Calculated properties

Calculations on zirconium nitride (ZrN) (space group #194) with PW91 yield a DOS near EF (about ±0.4 eV) of 0.273 states/eV per atom.
With DFT (r2SCAN), we obtain for NbWMo₆ (space group #47) (superlattice period 1 + 1) a volume per atom of 16.0 A^3/atom.